First-principles data

formula & symmetry & system & functional & remark & result \\
\hline
B2 nickel monoaluminide & - & at a pressure of 3 GPa & MEAM (force field) & without LO-TO splitting & ω$_{max}$(Γ) 316 cm^-1 \\
InSc2AlN4 & P-4m2 & - & r2SCAN & - & theoretical density 4.367 g/cm3; average nearest-neighbor distance ⟨d$_{NN}$⟩ 2.046 Å; lattice parameter a 3.403 Å; c lattice constant 9.446 Å; average distance from the Sc site to its 4 nearest neighbors 2.094 Å \\
LiCu$_{3}$Al$_{4}$O$_{8}$ & #5 & (010) plane strained biaxially by -0.5% & rigid-ion Morse (force field) & - & mean atomic volume 10 A^3/atom \\
Mo$_{4}$Se$_{5}$Te$_{3}$ & #6 & (001) plane strained biaxially by -1% & PBE+D3(BJ) & doubtful & relative permittivity ε$_{r}$ (electronic contribution, averaged over directions) 15.81; long-wavelength index of refraction (isotropic average) 3.977 \\